DFT results

SiNBr (space group Pca2_1, orthorhombic), carriers: electrons; HSE06 with spin-orbit coupling where it matters; me*: 0.43 m_0